formula; symmetry; method; result
Cu5Mn; #12; r2SCAN; "elastic constant (C11) 243 GPa; elastic constant (C12) 102 GPa; elastic constant (C13) 86.5 GPa; elastic constant (C22) 246 GPa; elastic constant (C23) 81.5 GPa; elastic constant (C33) 271 GPa"
C10H10N2NaO4ReS2; #2; r2SCAN+rVV10; "elastic constant (C24) 0.0 GPa; elastic constant (C25) 1.7 GPa; elastic constant (C26) 1.7 GPa; elastic constant (C34) -1.0 GPa; elastic constant (C35) -1.9 GPa; elastic constant (C36) 1.0 GPa"
Nb4P2S21; C2; r2SCAN+rVV10; elastic constant (C46) -1.4 GPa
Ho-124 (Cu4HoBa2O8); -; r2SCAN; "elastic constant (C44) 18.3 GPa; elastic constant (C55) 84.5 GPa; elastic constant (C66) 59.4 GPa"